First-principles data

ZrPt₃Si₃Ge [Pm] was studied in PET-OMAD-S (machine-learned potential) (remark: without LO-TO splitting), where its highest optical phonon frequency at Γ equals 364 1/cm.